First-principles data

* Sc<sub>3</sub>RhAu<sub>2</sub> (P4/mmm, No. 123), neutral scandium-site vacancy (V<sub>Sc</sub>) (next to 4 Au, 4 Rh and 6 Sc), 24-atom cell, from the pure elements: r²SCAN formation energy 2.9 eV
* stannite Cu<sub>2</sub>ZnSiTe<sub>4</sub>, niobium substituting for silicon (Nb<sub>Si</sub>), 1 in 4: r²SCAN net spin moment of the cell 1 μB, largest spin moment on one atom 0.874 μB
* Ca<sub>3</sub>Pt<sub>2</sub>In<sub>3</sub> (P-62m, No. 189), (10-10) surface plane, 12.7 Å film: HSEsol (remark: doubtful: it includes the strain energy of another functional's geometry) surface energy 1.0 J/m²
* α-quartz GeO2 (P3121), (10-11) surface, 10.3 Å film: AM05 electron affinity 6.4 eV